First-principles data

| Crystal | Space group | Case | Theory | Remark | Result |
|---|---|---|---|---|---|
| 4H-SiC | P63mc | Be on Si's site, on the hexagonal site of Si, net spin 1 μB at charge -1 and 0 μB at charge -2 | HSE06 | the carrier changes its orbital on the way; from an extrapolated curve; such barriers missed their lab check, and real ones can be far lower | hole capture barrier Eb (classical, CCD, initial charge state q = -2) 0.26 eV |
| β-Si3N4 | - | Re on the Si site, total magnetic moment 1 μB for q = -2 and 0 μB for q = -3 | DD-r2SCAN | one charge is never the lowest (negative U); such barriers missed their lab check, and real ones can be far lower | classical electron-capture energy barrier from the crossing of the configuration-coordinate curves, initial charge -2 1.04 eV; electron capture barrier from Marcus theory (initial charge state -2) 0.89 eV |
| monoclinic HfO2 | P2_1/c, No. 14 | Re on the Hf site, total magnetic moment 1 μB for q = +2 and 2 μB for q = +1 | HISS | the host also self-traps holes; from an extrapolated curve; such barriers missed their lab check, and real ones can be far lower | hole capture barrier Eb (classical, CCD, initial charge state q = +1) 0.33 eV |
| wurtzite GaN | P63mc | As on N's site next to a vacancy of Ga, net spin 1 μB at charge 0 and 0 μB at charge -1 | r2SCAN | the same atoms are lower as another defect; it has rearranged away from the named sites; the carrier changes its orbital on the way; one vibration describes it poorly; a real capture probably passes through an excited state; one charge is never the lowest (negative U); such barriers missed their lab check, and real ones can be far lower | hole capture barrier Eb (classical, CCD, initial charge state q = -1) 0.71 eV |
| monoclinic ZrO2 | P2_1/c, No. 14 | Os on the Zr site, total magnetic moment 2 μB for q = +2 and 3 μB for q = +1 | r2SCAN | a lower electronic state was found; the carrier changes its orbital on the way; from an extrapolated curve; such barriers missed their lab check, and real ones can be far lower | classical electron-capture energy barrier from the crossing of the configuration-coordinate curves, initial charge +2 0.83 eV |
| diamond cubic Si | - | Bi substitutional, total magnetic moment 0 μB for q = +1 and 1 μB for q = 0 | DD-r2SCAN | depends on the cell's size; from an extrapolated curve; such barriers missed their lab check, and real ones can be far lower | classical electron-capture energy barrier from the crossing of the configuration-coordinate curves, initial charge +1 0.16 eV |
| beta-Ga2O3 | C2/m, No. 12 | As on the O site, O site with Ga coordination number 3 and average bond distance 1.91 Å, supercell moment 0 μB for charge +3, 1 μB for charge +2, metastable atomic arrangement for charge +3 | DD-r2SCAN | it has rearranged away from the named sites; a lower electronic state was found; one charge is never the lowest (negative U); the carrier changes its orbital on the way; from an extrapolated curve; such barriers missed their lab check, and real ones can be far lower | classical electron-capture energy barrier from the crossing of the configuration-coordinate curves, initial charge +3 0.02 eV |
| monoclinic InGaZnO4 | P2/m, No. 10 | vacancy-H pair (V_Zn–H_i), ordered cation arrangement, net magnetization 1 μB (q = 0), 0 μB (q = -1) | HSE06 | one charge is never the lowest (negative U); the carrier changes its orbital on the way; such barriers missed their lab check, and real ones can be far lower | classical electron-capture energy barrier from the crossing of the configuration-coordinate curves, initial charge 0 0.16 eV |
| α-quartz SiO2 | P3221 | P on Si's site next to a vacancy of O, net spin 0 μB at charge +3 and 1 μB at charge +2, in a metastable form at charge +3 | r2SCAN | the pair isn't bound at some charges; an unsure charge correction; the carrier changes its orbital on the way; one charge would lose its carrier to a band; such barriers missed their lab check, and real ones can be far lower | hole capture barrier Eb (classical, CCD, initial charge state q = +2) 1.08 eV |
| wurtzite AlN | - | interstitial C, total magnetic moment 0 μB for q = +4 and 1 μB for q = +3 | r2SCAN | one charge is never the lowest (negative U); the same atoms are lower as another defect; an unsure charge correction; such barriers missed their lab check, and real ones can be far lower | hole capture barrier Eb (classical, CCD, initial charge state q = +3) 0.13 eV; Marcus barrier for hole capture in charge state +3 0.11 eV |
| cubic C | Fd-3m, No. 227 | F substitutional, total magnetic moment 2 μB for q = -1 and 1 μB for q = -2 | r2SCAN | one charge would lose its carrier to a band; the carrier changes its orbital on the way; such barriers missed their lab check, and real ones can be far lower | classical electron-capture energy barrier from the crossing of the configuration-coordinate curves, initial charge -1 0.26 eV; electron capture barrier from Marcus theory (initial charge state -1) 0.26 eV |
| α-Al2O3 | R-3c | P on Al's site, net spin 1 μB at charge +1 and 0 μB at charge 0 | r2SCAN | one charge is never the lowest (negative U); such barriers missed their lab check, and real ones can be far lower | classical electron-capture energy barrier from the crossing of the configuration-coordinate curves, initial charge +1 0.41 eV; electron capture barrier from Marcus theory (initial charge state +1) 0.44 eV; hole capture barrier Eb (classical, CCD, initial charge state q = 0) 0.90 eV; Marcus barrier for hole capture in charge state 0 0.56 eV |